| compound | symmetry | system | theory | density of states within about 0.4 eV of the Fermi level [states/eV per atom] | spin polarisation near the Fermi level [%] | largest spin moment on one atom [μB] |
|---|---|---|---|---|---|---|
| hexagonal Fe3 Ge2 La1 | P63/mmc | neutral N in an interstitial position (N_i), 36-site supercell | DFT (PBEsol) | 0.786 | -20.22 | 2.509 |